DFT results

Crystal; System; Method; Softest optical mode frequency at q = 0 (negative if unstable) [cm⁻¹]
CuAu-ordered GaP₀.₅As₀.₅; -3% biaxial strain in the (001) plane; SevenNet-0 (machine-learned potential); 98.52